Calculated properties

HSE06 gives Sc substituting for Pd (site 2 of 2) in TiAl3-type Pd3In (space group I4/mmm) (1 in 24) (remark: doubtful: it includes the strain energy of another functional's geometry) a substitution energy of -1.47 eV.

HISS predicts that Zn3Al4Ga (space group R-3m) has a volume of 15.8 Å3/atom.

HSE06 predicts that a neutral vanadium antisite on the niobium site (site 1 of 2) in C8 Nb3 Ta4 V1 (space group P2/m, no. 10) (32-atom supercell, elemental reference states) (remark: doubtful: it includes the strain energy of another functional's geometry) has an E_form of 0.78 eV.

r2SCAN gives germanium at the antimony position (Ge_Sb) in Ba3 Cs2 Cu2 S10 Sb2 (space group P-1, no. 2) (1 of 4 replaced) a substitution energy of 0.53 eV.